Computed values

clean Ru(0001) surface, C atom (in C2H6N; bonded to 3 H and N; one of 2 alike) of reacted Sn(NMe2)4 (split into C6H18N3Sn (on Ru) and C2H6N (on Ru)), coverage 0.99 per nm²
functional: PBEsol ΔSCF on r²SCAN+rVV10 geometries
remark: not checked against measurements; other products may be lower
C 1s binding energy shift with respect to C bound to 3 H and one N in gas-phase TDMASn after adding the work function of the adsorbate-free surface: -0.63 eV

bare CoSi2(111), ending in a Si-Co-Si trilayer, C atom (bonded to 2 H, C and Al, and to Co of the surface) of intact adsorbed AlEt3, coverage 0.91 per nm²
functional: r²SCAN ΔSCF on r²SCAN+rVV10 geometries
remark: not checked against measurements; at best metastable, as a reacted form is lower
core-level C 1s binding-energy shift (relative to C bonded to 2 H, C and Al in gaseous AlEt3, after adding the adsorbate-free surface's work function): -0.15 eV
initial-state part of the C 1s shift (relative to C bonded to 2 H, C and Al in gaseous AlEt3, after adding the adsorbate-free surface's work function): 2.69 eV
final-state (screening) part of the C 1s shift (relative to C bonded to 2 H, C and Al in gaseous AlEt3, after adding the adsorbate-free surface's work function): -2.84 eV

clean TiN(100), C atom (in C2H6N; bonded to 3 H and N; one of 2 alike) of the adsorbed product of the step Hf(NMe2)4 → Hf(NMe2)3* + NMe2*, coverage 0.86 per nm²
functional: PBEsol ΔSCF on r²SCAN+rVV10 geometries
remark: not checked against measurements; the program warned about the relaxation's electronic state; the product may have lower forms; the hole is probably overscreened in this small cell
BE(C 1s) + Φ(adsorbate-free surface) − BE(C 1s, C bonded to 3 H and N in Hf(NMe2)4 gas): -2.03 eV

clean C54-TiSi₂(001), C atom (bonded to 3 H and N; one of 4 alike) of intact adsorbed SiMe2(NMe2)2, coverage 0.64 per nm²
functional: RPBE ΔSCF on r²SCAN+rVV10 geometries
remark: not checked against measurements; the thin slab distorts; the surface is metastable, as it has a lower form
vacuum-referenced C 1s binding-energy shift (work function of the adsorbate-free surface added) vs. gas-phase SiMe2(NMe2)2 (C bonded to 3 H and N): -1.04 eV